When ordered Ta0.75Nb0.25Fe2 (R3m) is calculated with DFT (r2SCAN), the ΔEf is -0.1 eV atom⁻¹. We ran r²SCAN+rVV10 on Tl2SnTeO6 (P-31c) and found that its ΔEf is -1.3 eV atom⁻¹. We ran DFT (r2SCAN) on LaPd3Ga9 (C2/m) and found that its ΔEf is -0.5 eV atom⁻¹. We ran DFT (r2SCAN) on Lu2RuRh (Fm-3m) and found that its ΔEf is -0.8 eV atom⁻¹.